Task: estimate the r2SCAN+rVV10 result for AlN in the NaCl (B1) structure containing 8.33% magnesium and 8.33% tin on the metal sites (zero stress, one Al<sub>40</sub>Mg<sub>4</sub>Sn<sub>4</sub>N<sub>48</sub> special quasirandom structure (SQS)).
Answer: volume per cation site 17.40 Å3

Task: estimate the r2SCAN+rVV10 result for zinc-doped Hf<sub>0.5</sub>Zr<sub>0.5</sub>O<sub>2</sub> in the polar Pca2_1 phase, Zn on 3.12% of cation sites with compensating V_O on 1.56% of O sites (in-plane lattice fixed to the polar phase's (001) plane at -2% biaxial strain, most stable orientation of this phase, one Zr<sub>16</sub>Hf<sub>15</sub>ZnO<sub>63</sub> special quasirandom structure).
Answer: volume per cation site 33.40 Å3 and average biaxial film stress σ<sub>f</sub> (compressive negative) -1.3 GPa

Task: estimate the r2SCAN+rVV10 result for layered hexagonal (held flat) Al0.75Sc0.25N with Zr on 6.25% of the cation sites and compensating vacancies on 2.08% of the cation sites (clamped to the wurtzite phase's (0001) plane at +3% biaxial strain, one quasi-random Al32Sc12Zr3N48 cell).
Answer: volume per cation site 21.53 Å3, ratio of lattice constants c/a 1.295 and average biaxial film stress σ<sub>f</sub> (compressive negative) -6.2 GPa

Q: What does r2SCAN+rVV10 give for flat-held layered hexagonal GaN containing As substituents on 4.17% of anion sites (fully relaxed Ga<sub>48</sub>N<sub>46</sub>As<sub>2</sub> supercell)?
A: The volume per cation site is 23.19 Å3 and the ratio of lattice constants c/a is 1.460.

Task: estimate the r2SCAN+rVV10 result for layered hexagonal (held flat) ZnO with Zr on 2.08% of the cation sites and compensating vacancies on 2.08% of the cation sites (stress-free, one quasi-random Zn46ZrO48 cell).
Answer: volume per cation site 22.53 Å3 and ratio of lattice constants c/a 1.302

Q: What does r2SCAN+rVV10 give for polar orthorhombic (Pca21) HfO2 with Sn on 6.25% of the cation sites ((111) film at 0% biaxial strain, one quasi-random Hf30Sn2O64 cell, uniform polarization reversal with oxygen crossing the cation planes, through Pbcm)?
A: The transition-state cell volume normalised by the number of cation sites is 32.51 Å3 and the calculated band gap E<sub>g</sub> (at the transition state) is 4.5 eV.

Task: estimate the r2SCAN+rVV10 result for polar orthorhombic (Pca21) ZrO2 with La on 3.12% of the cation sites and Cl on 1.56% of the anion sites (stress-free, one quasi-random Zr31LaO63Cl cell, lowest unconstrained path found for polarization reversal in 32 formula units) (remark: the saddle is unconfirmed).
Answer: transition-state cell volume normalised by the number of cation sites 34.98 Å3 and calculated band gap E<sub>g</sub> (at the transition state) 4.5 eV

Task: estimate the r2SCAN+rVV10 result for wurtzite AlN with P on 4.17% of the anion sites (stress-free, Al48P2N46 cell, uniform polarization reversal through the layered hexagonal structure).
Answer: transition-state cell volume normalised by the number of cation sites 20.13 Å3, (c/a)_TS 1.279 and calculated band gap E<sub>g</sub> (at the transition state) 3.4 eV

Q: What does r2SCAN+rVV10 give for HfO<sub>2</sub> (polar orthorhombic, No. 29) doped with Mg and Mo on 3.12% and 3.12% of the cation sites respectively (zero external stress, single Hf<sub>30</sub>MgMoO<sub>64</sub> SQS cell, concerted ferroelectric switching via tetragonal geometry)?
A: The transition-state cell volume normalised by the number of cation sites is 33.20 Å3 and the calculated band gap E<sub>g</sub> (at the transition state) is 2.5 eV.

Task: estimate the r2SCAN+rVV10 result for wz-Al<sub>0.67</sub>Sc<sub>0.33</sub>N containing substitutional C and O at anion-site fractions of 4.17% and 4.17%, respectively (zero pressure, single Al<sub>32</sub>Sc<sub>16</sub>C<sub>2</sub>N<sub>44</sub>O<sub>2</sub> SQS realization, lowest switching path found with all atoms free to move independently, 48 f.u.).
Answer: transition-state cell volume normalised by the number of cation sites 23.19 Å3, (c/a)_TS 1.489 and calculated band gap E<sub>g</sub> (at the transition state) 2.4 eV

Task: estimate the r2SCAN+rVV10 result for wurtzite-structure AlN with 6.25% cation-site occupancy by zirconium and 2.08% charge-compensating metal-site vacancies ((0001) film, 0% biaxial strain, one Al<sub>44</sub>Zr<sub>3</sub>N<sub>48</sub> SQS, lowest-barrier unconstrained switching path found, 48 f.u.).
Answer: transition-state cell volume normalised by the number of cation sites 21.45 Å3, (c/a)_TS 1.586 and calculated band gap E<sub>g</sub> (at the transition state) 2.6 eV

Q: What does r2SCAN+rVV10 give for ZrO<sub>2</sub> (polar orthorhombic, No. 29) doped with Ba and Nb on 6.25% and 12.5% of the cation sites respectively (zero stress, one Zr<sub>26</sub>Nb<sub>4</sub>Ba<sub>2</sub>O<sub>64</sub> special quasirandom structure (SQS))?
A: The volume per cation site is 34.51 Å3 and the mean polar shift of the anions from ideal fluorite positions is 0.302 Å.